Within PBEsol, TiNbB4 (P6/mmm) is found to have a net spin moment of 0.00 μB per atom.

Al2SiSe (I-42d) (temperature: 300) was studied in HSE06, where its κL along c at room temperature (HSE06, phonon BTE) equals 17.16 W/m·K.

Within r2SCAN+U, K3MoO4 (P21/c) is found to have a bulk elastic modulus of 32 GPa.

Within r²SCAN, Ga2Al3SeI8Br (P1) is found to have a net spin moment of 0.00 μB per atom.

Within r2SCAN+U, with HSE06's ε∞, BiVO3 (P21/c) is found to have a wavenumber of the highest vibrational mode at the Brillouin zone center with TO–LO splitting of 650 1/cm and a maximum refractive index n over all polarization directions of 2.58.

CaIn3N4 (P-43m) was studied in r2SCAN+rVV10 (remark: the magnetic order is undecided), where its largest atomic magnetic moment equals 0.22 μ_B, its saturation magnetic polarisation Js equals 0.09 T, its magnitude of the spin polarization at the Fermi level equals 100 % and its min(E_non-FM) − EFM equals 4 meV per magnetic atom.

Within r2SCAN+rVV10, KLi2Ba3Ag2Po2Te6 (Cmm2) is found to have a 633 nm reflectivity contrast between light polarizations of 32 points and a CIELAB a* − b* of 35.

WB6O12 (R-3) (temperature: 300) was studied in Boltzmann equation in r2SCAN, where its average κL at room temperature (BTE, r2SCAN) equals 2.07 W/m·K, its κ_lat along the lowest-conductivity axis (T = 300 K, r²SCAN) equals 1.35 W/m·K, its κL,max/κL,min (r2SCAN, 300 K) equals 2.6, its average frequency-normalised phonon broadening at room temperature at the r2SCAN level equals 4.9 % and its proportion of κL due to wave-like phonon tunnelling at room temperature (Boltzmann equation, r2SCAN) equals 22.12 %.